Computed values

Task: estimate the PBE0-D3(BJ) on r²SCAN+rVV10 geometries result for the reaction Al-O + NH3 → Al-NH2 + H-O of one molecule with one Al-O bond in vitreous Al2SiO5 (attack on the Al of one AlO4 unit, at a 1.72 Å bond selected for a low-lying TS and product, leaving O shared by 2 Al at an angle of 169°) (remark: a learned potential made the glass).
Answer: theoretical HOMO–LUMO gap at Γ of the initial molecule-free cell 6.62 eV and theoretical reactant-state energy gap of the cell at the Gamma point (molecule alongside) 6.64 eV

Q: What does PBEsol (partly with r²SCAN force constants) + T-matrix and Boltzmann transport give for Sb on Zn's site in wurtzite ZnO in P63mc (charge +2, 1 unpaired electron, no free-carrier scattering, 1e20 defects/cm³, averaged over directions) (remark: the same calculation in r2SCAN missed its lab check on dopants that give free carriers; the defect's scattering is probably a little low; leaves out scattering by the defect's spin or reorientation)?
A: The reduction in lattice thermal conductivity at room temperature is 53 % and the extra thermal resistivity at room temperature is 25 m K/kW.

Q: What does DFT-r2SCAN give for an O atom (bonded to 1 In and 2 Zn; 1.91 Å from the defect) at interstitial H (charge -1; as a hydroxyl; nearest metals Zn at 2.5 Å, Zn at 2.5 Å, In at 2.6 Å, In at 2.9 Å and In at 3.1 Å) in amorphous indium zinc oxide with an atomic In:Zn ratio of 1:1 (remark: such values missed their lab check; a learned potential made the glass; it may ionize in a larger cell; metals trap two of the electrons, and in HSE06 such forms are almost never as stable as charge +1; includes a lasting rearrangement of the glass)?
A: The C_Q(¹⁷O) is 3.39 MHz and the quadrupole asymmetry parameter η is 0.88.

Task: estimate the DFT-r2SCAN result for a Zn atom (bonded to 5 O; 3.94 Å from the defect) at an O vacancy holding two H (charge +2; as one H on metal and a hydroxyl; the missing O was bonded to 4 Zn; nearest metals Zn at 1.9 Å, Zn at 2.0 Å, Zn at 2.2 Å, Zn at 2.4 Å and Zn at 2.7 Å) in amorphous indium zinc oxide with an atomic In:Zn ratio of 1:5 (remark: such values missed their lab check; a learned potential made the glass).
Answer: ⁶⁷Zn NQCC (C_Q) 10.3 MHz and quadrupole asymmetry parameter η 0.66

Task: estimate the PBE0-D3(BJ)/SMD//B3LYP-D4 result for Ge cluster model Ge(GeH3)(OH)2-GeH3 undergoing Ge-Ge oxidation by peroxyacetic acid in water (3 extra explicit H2O, [etchant] = 1 M, multistep oxidation pathway) (remark: this method missed its lab check; the change with temperature is unreliable; B3LYP-D4 and ωB97M-V disagree, so the saddle may be misplaced; ωB97M-V's barriers for Ge and SiGe are far above those from measured etch rates).
Answer: common logarithm of the transition-state theory (TST) rate per bond per second in 1 molar etchant at 80 °C -1.1

Task: estimate the PBEsol ΔSCF on r²SCAN+rVV10 geometries result for a surface Ti atom (bonded to 4 O and Cl, and to F of the adsorbate; 2.6 Å below the adsorbate-free surface's top heavy atom) beside reacted F2 (split into 2 × F (on Ti)) on chlorinated rutile TiO2(110), with 2.6 terminal Cl and 2.6 bridging Cl per nm² (surface coverage 0.87 nm⁻²) (remark: its lab check passed, but had no case like this; the substrate's Ti line converged slowly; other products may be lower; less sure, as electrons probably drifted into a level that the hole pulls down; less sure for a transition metal in a compound).
Answer: binding energy offset of the titanium 2p3/2 photoemission peak from the substrate's own peak 0.00 eV

Task: estimate the HSE06 on r²SCAN geometries result for a Zn atom (bonded to 4 O; 3.32 Å from the defect) at an O vacancy with one H 4.0 Å away (charge -1; as H on metal; the missing O was bonded to 1 In, 1 Ga and 1 Zn; the metals nearest to the vacant site are Ga at 1.4 Å, In at 1.7 Å, Zn at 2.2 Å, Zn at 3.3 Å and In at 3.5 Å) in amorphous InGaZnO4 (remark: such values missed their lab check; a learned potential made the glass; metals trap two of the electrons, and in HSE06 such forms are almost never as stable as charge +1; the sign means little, as η is near 1).
Answer: ⁶⁷Zn NQCC (C_Q) -16.3 MHz

Task: estimate the r²SCAN-D4/SMD//B3LYP-D4 with no outer waters result for the reaction of [Hf(OH)4(H2O)2] with C6H6O in water to give [Hf(C6H5O)(OH)3(H2O)2] and H2O (ligand, in any protonation state: phenolate) (remark: not checked against measurements, and ωB97M-V/SMD's mean absolute error on binding constants is 9.3 log units).
Answer: common logarithm of the reaction equilibrium constant at 25 °C 1.1

Task: estimate the rev-vdW-DF2 result for an ordered monolayer of the phosphonic acid C2H7O3P (R-PO(OH)2 → RPO3H* + ½ H2, R = ethyl) on bare Al(111) (4.15 molecules per nm², 2 per cell) (remark: this kind of calculation missed its lab check; such changes were mostly too negative; a thicker slab binds a little more weakly).
Answer: work function shift ΔΦ on coating -1.85 eV

Task: estimate the HSE06 on r²SCAN geometries result for an O atom (bonded to 3 In and 1 Ga; to 2 In and 1 Ga without the defect; 2.93 Å from the defect) at an O vacancy with one H 2.6 Å away (charge -1; as H on metal; the missing O was bonded to 3 In and 1 Ga; the metals nearest to the vacant site are In at 1.7 Å, Ga at 2.2 Å, In at 2.2 Å, Ga at 2.5 Å and Ga at 3.5 Å) in amorphous indium gallium oxide with an atomic In:Ga ratio of 2:1 (remark: such values missed their lab check; a learned potential made the glass; metals trap two of the electrons, and in HSE06 such forms are almost never as stable as charge +1).
Answer: C_Q(¹⁷O) 4.14 MHz

Q: What does ωB97M-V/SMD//B3LYP-D4 give for the third transition state in the aqueous cleavage of the Ge-Ge bond of GeH(GeH3)(OH)-GeH3 (a cluster model of germanium) by OH⁻ with N(CH3)4⁺ (3 further explicit waters, etchant at 1 mol/L, its parts already together, associative path; at this point: H transfer)?
A: The q_IAO(central Ge) is 1.01 e and the IAO atomic charge on the departing Ge atom is -0.06 e.

Task: estimate the DD-r²SCAN result for a C_O center in alpha-Al2O3 in R-3c (M_tot = 1 μ_B at q = +5, M_tot = 0 μ_B at q = +4, metastable state at q = +4) (remark: it has rearranged away from the named sites; one charge is never the lowest (negative U); the same atoms are lower as another defect; an unsure charge correction).
Answer: ε(+5/+4) − E_v 1.76 eV and E_c − ε(+5/+4) 8.39 eV